compound & symmetry & system & theory & remark & result \\
\hline
CdI2-type HfS₂ & - & Cd on the Hf site (CdHf) & r2SCAN+rVV10 & - & number of unpaired electrons in the 0 charge state 0.0; number of unpaired electrons in the -1 charge state 1; number of unpaired electrons in the -2 charge state 0.0 \\
ordered Ga₀.₅Al₀.₅Sb & #115 & Fe on the Ga site (FeGa), ordered alloy & r2SCAN+rVV10 & - & number of unpaired electrons in the 0 charge state 5; number of unpaired electrons in the -1 charge state 4; local magnetic moment on the Fe atom in charge state 0, within its PAW sphere 3.48 μ_B; local magnetic moment on the Fe atom in charge state -1, within its PAW sphere 3.24 μ_B \\
ordered GeSe₀.₇₅S₀.₂₅ & #2 & Au on the Ge site (AuGe), ordered alloy, Wyckoff position 2i with 1 S and 2 Se neighbors at an average distance of 2.53 Å & r2SCAN+rVV10 & - & number of unpaired electrons in the 0 charge state 1; number of unpaired electrons in the -1 charge state 0.0; number of unpaired electrons in the -3 charge state 0.0; local magnetic moment on the Au atom in charge state 0, within its PAW sphere 0.12 μ_B \\
MgZn7Se8 & F-43m & interstitial Si, an ordered alloy & r2SCAN & the spin is unsure; a lower state may be missing & number of unpaired electrons in the +2 charge state 0.0; number of unpaired electrons in the 0 charge state 0.0; number of unpaired electrons in the -1 charge state 1; local magnetic moment on the Si atom in charge state -1, within its PAW sphere 0.17 μ_B \\